{"compound": "cubic Laves phase LaAl2 (1 1 1)", "method": "BEEF-vdW, on RPBE's structures", "BEEF-vdW carbon adsorption energy E_ads [eV]": 2.05}